Formula & Space group & System & Theory & Remark & Result \\
\hline
ScMnFeCoC & Pmmm & - & HSE12 & doubtful: it includes the strain energy of another functional's geometry & ΔE_mix vs. P4/mmm ScMnCo2C and P4/mmm ScMnFe2C 53.27 meV per atom \\
SrAg2Al5 & Immm & Cd substituting for Ag, 1 in 8 & HSE06 & - & substitutional energy 0.6 eV \\
InGa2Al2P5 & I-4m2 & - & HSE06 & - & calculated largest E_g near the Fermi energy 2.055 eV; calculated ε(lowest unoccupied) − ε(highest occupied) 2.055 eV \\
Hg3SSe2 & Cm & Cd substituting for Hg (next to 1 S and 3 Se), 1 in 18 & LDA & doubtful: it includes the strain energy of another functional's geometry & substitutional energy -0.7 eV \\